β-MoSi₂, under biaxial strain of +3.6% in the (0001) plane by GGA-PBEsol => lattice parameter along the a axis 4.745 angstrom, c-axis length 6.445 angstrom, theoretical density 6.031 g/cm3, mean NN distance 2.542 angstrom, distance from silicon to the closest atom in its first coordination shell 2.536 angstrom, maximum first-shell Si–neighbour separation r_max 2.763 angstrom; vs measured: unstrained MoSi2 (C40, hexagonal, P6222): density = 6.29 g/cm³ (X-ray); unstrained MoSi2 (β, hexagonal, P6222): a = 4.59, c = 6.55 Å
PbZnSSe (space group P3m1) by GGA-PBE => E_f -0.5 eV/atom
Li₆BSi₂ (space group P6̄2m) by revPBE (remark: doubtful: it includes the strain energy of another functional's geometry) => E_f 0.1 eV/atom
L10 TiGa (space group P4/mmm), +1.2% uniaxial strain along [001] by GGA-PBE => ⟨ε_⊥⟩ -0.396 %
Al₂Au₃Pd₃ (space group R3̄m) by rev-vdW-DF2 (remark: doubtful: it includes the strain energy of another functional's geometry) => E_f -0.4 eV/atom
ReW₂ (space group Fmmm), under biaxial strain of -1% in the (001) plane by TPSS => electronic DOS in a window of about ±0.2 eV centered on the Fermi energy 0.730 states/eV per atom, ⟨v_F⟩ 6.959 10⁵ m/s
Hf2Zr3C5 (space group R-3m), -1.5% uniaxial strain along [1-100] by GGA-PBEsol => mean atomic volume 12 A^3/atom
Al₃In₂P₅ (space group Imm2), under biaxial strain of -1% in the (100) plane by GGA-PBE => computed E_g^dir 1.274 eV
palmierite-type V₂Sr₃O₈, +2.4% [0001] uniaxial strain by GGA-PBEsol (remark: without LO-TO splitting) => highest Γ-point phonon frequency 869 cm^-1
GeZnSnO₄ (space group Pmma) by MACE-MPA-0 (machine-learned potential) => min. optical phonon freq. at Γ (imag. as negative) -201.1 cm^-1
Mg₂STe (space group P3m1), +2.4% biaxial strain in (112̄0), no Poisson relaxation by GGA-PBE => min. optical phonon freq. at Γ (imag. as negative) 65.96 cm^-1
GaIn₂P₂As (space group Imm2) by GW (G0W0@PBE) => computed E_g^dir 0.746 eV